DFT results

[rev-vdW-DF2] cyclo-C(CH2CH3)CH2CH2CH2CH2CH_ads at the Mo(110) surface: shortest bond from adsorbate H to surface Mo = 1.95 Å, shortest bond from adsorbate C to surface Mo = 2.22 Å, longest C-C bond length within the adsorbate = 1.54 Å, longest C-H bond length within the adsorbate = 1.18 Å